## Sr2MgO2ClBr in I4mm
DFT-PBEsol results
volume: 19 Å³/atom

## Zr2SiAsTe2 in P-4m2, +0.75% biaxial strain in the (001) plane
r2SCAN+rVV10 results
volume: 23 Å³/atom